an extra Mg atom in borosilicate glass with four B to 15 Si, charge +2, Fermi level at mid-gap, mean over cells' lowest sites | PBEsol on r2SCAN geometries (remark: not checked against measurements; the glass is a bond-switching model) | insertion energy relative to bulk Mg 0.30 eV | insertion energy relative to an isolated Mg atom -1.42 eV